First-principles data

According to SevenNet-l3i5 (machine-learned potential), the (11-20) surface of Zr2Co2PSb (R3m) (4.2 Å film) has an E$_{surf}$ of 1.47 J m-2.
According to DFT (PBE), Ge$_{2}$HfSi$_{2}$Ti (100) (C2) (film thickness 4.3 Å) (remark: doubtful: it includes the strain energy of another functional's geometry) has an E$_{surf}$ of 1.33 J m-2.
At the DFT (LDA) level, ordered Cd$_{0.2}$Zn$_{0.8}$Se (100) (I$\bar{4}$m2) (film thickness 8.2 Å) (remark: doubtful: it includes the strain energy of another functional's geometry) shows an E$_{surf}$ of 0.55 J m-2.
At the DFT (PBEsol) level, MoN$_{2}$Nb (11$\bar{2}$0) (P$\bar{6}$m2) (film thickness 5.8 Å) shows an E$_{surf}$ of 2.55 J m-2.
At the PET-OMAD-S (machine-learned potential) level, D024 HfPd$_{3}$ (0001) (P6$_{3}$/mmc) (film thickness 11.6 Å) shows an E$_{surf}$ of 1.69 J m-2.
At the DFT (PBEsol) level, the (11-20) surface of GaAl3O6 (R-3) (4.8 Å film) shows an E$_{surf}$ of 1.42 J m-2.
At the DFT (LDA) level, STi (11$\bar{2}$0) (P$\bar{6}$m2) (film thickness 8.1 Å) (remark: doubtful: it includes the strain energy of another functional's geometry) shows an E$_{surf}$ of 2.09 J m-2.
According to DFT (PBE), PbScY (100) (I4/mmm) (film thickness 9.0 Å) has an E$_{surf}$ of 1.14 J m-2.
Measurements on N4Si3 (phase not stated) find a mean surface energy of 1.8 J/m² (clean powder surface). At the PET-OMAD-S (machine-learned potential) level, β-N$_{4}$Si$_{3}$ (0001) (P6$_{3}$/m) (film thickness 5.8 Å) shows an E$_{surf}$ of 2.75 J m-2.
At the PET-OMat-S (machine-learned potential) level, the (100) surface of HfNiSi2 (Pmn21) (7.7 Å film) shows an E$_{surf}$ of 1.33 J m-2.
At the DFT (PBEsol) level, AlNZr$_{2}$ MAX phase (10$\bar{1}$0) (film thickness 11.2 Å) shows an E$_{surf}$ of 2.40 J m-2.
At the r²SCAN+D3(BJ) level, ordered InP$_{0.6}$Sb$_{0.4}$ (100) (Imm2) (film thickness 8.6 Å) (remark: doubtful: it includes the strain energy of another functional's geometry) shows an E$_{surf}$ of 0.65 J m-2.
According to PET-MAD-S 1.6 (machine-learned potential), the (010) surface of WP2 (Cmc21) (11.2 Å film) has an E$_{surf}$ of 1.37 J m-2.
At the DFT (PBEsol) level, the (001) surface of RuO2 (P42/mnm) (7.7 Å film) shows an E$_{surf}$ of 2.03 J m-2.
As measured, Co (β (HCP), P63/mmc) has a mean surface energy of 2.1 J/m². At the PW91 level, hcp Co (0001) (film thickness 14.1 Å) (remark: doubtful: it includes the strain energy of another functional's geometry) shows an E$_{surf}$ of 2.11 J m-2.
According to DFT (PBE), Al$_{6}$As$_{3}$P$_{2}$Sb (10$\bar{1}$0) (P31m) (film thickness 6.0 Å) (remark: doubtful: it includes the strain energy of another functional's geometry) has an E$_{surf}$ of 0.74 J m-2.